Computed values

formula & case & theory & remark & ⁶⁷Zn quadrupolar coupling constant C_Q [MHz] \\
\hline
low-density amorphous InGaZnO4 (4.75 g/cm³) & Zn atom (bonded to 4 O at 1.92 to 2.01 Å), quenched structure 8, no defects & LAK on r2SCAN geometries & such values missed their lab check; a learned potential made the glass & 33.2 \\